Calculated properties

1. Cu₃In₂GaS₃Se₃ (P31m, no. 157): PW91 (remark: doubtful: it includes the strain energy of another functional's geometry) energy of mixing from CuInSSe and CuGaSSe in the P3m1 structure -3.689 meV/atom